First-principles data

Formula & Case & Theory & Remark & Reaction threshold energy from thermochemistry at 0 K [eV] \\
\hline
gas-phase ion-pair formation e⁻ + TiCl4(SMe2) → TiCl3(SMe2)⁺ + Cl⁻ + e⁻ & - & PBE0-D3(BJ)//ωB97X-D3(BJ) & not checked against measurements & 6.89 \\
dissociative electron capture by gaseous SnHBr2 to give SnBr2 + H⁻ & - & B2GP-PLYP-D3(BJ)//ωB97X-D3(BJ) & not checked against measurements & 0.44 \\
gas-phase dissociative ionization e⁻ + SnH3(SiMe3) → SnH3 + SiMe3⁺ + 2 e⁻ & - & B2GP-PLYP-D3(BJ)//ωB97X-D3(BJ) & not checked against measurements & 9.16 \\
the gas-phase dissociative ionization e⁻ + AsH2Ph → AsH2⁺ + Ph + 2 e⁻ & - & B2GP-PLYP-D3(BJ)//ωB97X-D3(BJ) & not checked against measurements & 12.50 \\
gas-phase dissociative ionization e⁻ + SiMe2(OiPr) → SiMe(OiPr) + CH3⁺ + 2 e⁻ & - & ωB97M-V//ωB97X-D3(BJ) & not checked against measurements & 11.80 \\
gas-phase EI fragmentation pathway PbOCl2 + e⁻ → PbOCl + Cl⁺ + 2e⁻ & - & PBE0-D3(BJ)//ωB97X-D3(BJ) & not checked against measurements & 14.57 \\
the gas-phase dissociative electron attachment e⁻ + NbCl5(AsH3) → NbCl5⁻ + AsH3 & - & ωB97M-V//ωB97X-D3(BJ) & not checked against measurements; far from the other functionals & -3.01 \\
dissociative attachment process e + SO2Cl2 → Cl + SO2Cl⁻ in the gas phase & - & ωB97M-V//ωB97X-D3(BJ) & not checked against measurements & -1.61 \\
the gas-phase ion-pair formation e⁻ + Mo(CO)3(NH3) → Mo(CO)2(NH3)⁻ + CO⁺ + e⁻ & - & ωB97M-V//ωB97X-D3(BJ) & not checked against measurements & 16.05 \\
gas-phase dissociative electron attachment e⁻ + CuEt → Cu + C2H5⁻ & - & CCSD(T)//ωB97X-D3(BJ) & not checked against measurements & 2.54 \\
gas-phase EI fragmentation pathway WO2S + e⁻ → WOS + O⁺ + 2e⁻ & - & ωB97M-V//ωB97X-D3(BJ) & not checked against measurements; a ground state's spin is unsure; spin-contaminated & 20.03 \\
gas-phase EI fragmentation pathway BCl3(AsH3) + e⁻ → BCl2(AsH3) + Cl⁺ + 2e⁻ & - & r²SCAN-D4//ωB97X-D3(BJ) & not checked against measurements & 17.45 \\
ionizing electron–HOCH2CH2OH collision producing CH2CH2OH + OH⁺ + 2e in the gas phase & parent molecule: ethylene glycol & ωB97M-V//ωB97X-D3(BJ) & - & 17.03 \\
the gas-phase dissociative electron attachment e⁻ + Si(iPr)F2 → SiF2⁻ + iPr & - & PBE0-D3(BJ)//ωB97X-D3(BJ) & not checked against measurements & 1.12 \\
the gas-phase dissociative electron attachment e⁻ + GeMe3I → GeMe3⁻ + I & - & CCSD(T)//ωB97X-D3(BJ) & not checked against measurements & 1.90 \\
ionizing electron–CF3CHO collision in the gas phase that yields the CF3 cation, a neutral HCO fragment and 2 free electrons & parent molecule: trifluoroacetaldehyde & r²SCAN-D4//ωB97X-D3(BJ) & - & 12.36 \\
the gas-phase ion-pair formation e⁻ + Ir(NH3) → Ir⁻ + NH3⁺ + e⁻ & - & CCSD(T)//ωB97X-D3(BJ) & not checked against measurements & 9.53 \\
dissociative electron capture by gaseous GaOCl to give GaO + Cl⁻ & - & PBE0-D3(BJ)//ωB97X-D3(BJ) & not checked against measurements & 0.11 \\
gas-phase ion-pair formation e⁻ + SnMe3(NH2) → SnMe2(NH2)⁺ + CH3⁻ + e⁻ & - & r²SCAN-D4//ωB97X-D3(BJ) & not checked against measurements & 8.96 \\
gas-phase dissociative ionization e⁻ + Zr(OMe)4(NH3) → Zr(OMe)3(NH3) + OCH3⁺ (rearranged) + 2 e⁻ & - & ωB97M-V//ωB97X-D3(BJ) & not checked against measurements & 11.99 \\
electron-impact ion-pair formation from gas-phase SF5Cl giving SF5⁺ and Cl⁻ & - & ωB97M-V//ωB97X-D3(BJ) & not checked against measurements & 8.52 \\
ionizing electron–W(CO)4(OH2) collision producing W(CO)4 + H2O⁺ + 2e in the gas phase & - & B2GP-PLYP-D3(BJ)//ωB97X-D3(BJ) & not checked against measurements & 13.69 \\
gas-phase dissociative electron attachment e⁻ + InMe(NMe2) → InMe + NMe2⁻ & - & CCSD(T)//ωB97X-D3(BJ) & not checked against measurements & 0.57 \\
the gas-phase dissociative ionization e⁻ + TaO(OH) → TaO + OH⁺ + 2 e⁻ & - & CCSD(T)//ωB97X-D3(BJ) & not checked against measurements & 17.90 \\